Calculated properties

When adsorbed C* on the (111) facet of Ir (Fm3̄m) (unreconstructed, with the B step (close-packed, with a triangular microfacet), on the vicinal (332) surface with terraces 12.5 Å wide, one C per 8.1 Å of step, with C at the step, bonded to 1 Ir of the step's edge, 1 Ir of the terrace and 2 Ir of the step's foot) is calculated with GGA-PBEsol (remark: converged only to about 0.04 eV), the change in work function (Φ − Φ_clean) is 0.06 eV.